Calculated properties

TaHfS2Se2 (No. 164) | HSE06 hybrid DFT | electronic DOS in a window of about ±0.2 eV centered on the Fermi energy 0.353 states/eV per atom
Hf3Cu (P4/mmm) | HSE06 hybrid DFT | electronic DOS in a window of about ±0.2 eV centered on the Fermi energy 0.573 states/eV per atom | mean Fermi velocity ⟨vF⟩ 3.016 10⁵ m/s | G_VRH 58.09 GPa | Young's modulus (Voigt–Reuss–Hill average) 148.8 GPa | Poisson's ratio νH in the Hill approximation 0.280 | longitudinal sound speed in the polycrystalline material 3.905 km s⁻¹
Sn2NiU (No. 129) | r2SCAN meta-GGA (remark: not the ground state) | electronic DOS in a window of about ±0.2 eV centered on the Fermi energy 0.810 states/eV per atom | spin polarization P close to the Fermi level 30.40 % | maximum local spin moment 2.408 μ_B
AlCu4Co2 (No. 12), ε_biax = -3% in the (001) plane | GAM | electronic DOS in a window of about ±0.2 eV centered on the Fermi energy 0.723 states/eV per atom | spin polarization P close to the Fermi level -57.96 % | maximum local spin moment 1.402 μ_B